Simulation summary

Within r2SCAN+rVV10, recoil-free γ-ray resonance absorption by europium-151 in Cs2CaEuSb2 (P-4m2, no. 115) is found to have an isomeric shift of Eu referred to EuF3 of -9.6 mm/s, an e²qQ for Eu of 8.91 mm/s, a principal EFG component Vzz at the Eu site of 7.09 ×10²¹ V/m² and a Eu quadrupolar asymmetry parameter ηQ of 0.00.